Calculated properties

At the HSE06 ΔSCF on r2SCAN geometries level, a $\mathrm{P_{Te}}$ center in sphalerite-type CdTe (charge -1, atom: Cd with 1 P at 2.51 Å and 3 Te at 2.90 Å, 2.5 Å from the defect) (remark: such values missed their lab check, which had only other elements) shows a core-level Cd 3d binding-energy shift (relative to the perfect crystal) of -0.57 eV.